DFT results

When HfMo2O8 (hafnium molybdate) [P-3m1] is calculated with r²SCAN+D3(BJ), the formation energy is -2.55 eV per atom.
When Rb2AuCuTe2 [C2/m] is calculated with GGA-PBEsol, the formation energy is -0.57 eV per atom.
When Rb2MgMnF6 [Fm-3m] (spins ferromagnetic) is calculated with GGA-PBEsol, the formation energy is -2.92 eV per atom.
When HfNb2Cu [P4/mmm] is calculated with WC, the formation energy is 0.11 eV per atom.
When Rh8Cu [I4/mmm] is calculated with GGA-PBEsol, the formation energy is 0.06 eV per atom.
We ran MACE-MPA-0 (machine-learned potential) on Nb8Ni3Ru [C2/m] and found that its formation energy is -0.09 eV per atom.
We ran LDA on Cd4SnO5 [I4] (remark: doubtful: it includes the strain energy of another functional's geometry) and found that its formation energy is -1.22 eV per atom.
When PtTeSe4 [C2/m] is calculated with SCAN+rVV10 (remark: doubtful: it includes the strain energy of another functional's geometry), the formation energy is -0.17 eV per atom.
When MgCd2ZnSe4 [P1] is calculated with TM (remark: doubtful: it includes the strain energy of another functional's geometry), the formation energy is -0.72 eV per atom.
We ran mBEEF on Li2CaGeSe4 [I-42m] (remark: doubtful: it relaxed to a cell whose proportions differ from the given one's by over 8%) and found that its formation energy is -1.20 eV per atom.
We ran GGA-PBEsol on Ni3Cu6Sn2Bi [P3m1] and found that its formation energy is 0.06 eV per atom.
When Sr2CdZnO2S2 [P3m1] is calculated with rVV10, the formation energy is -1.93 eV per atom.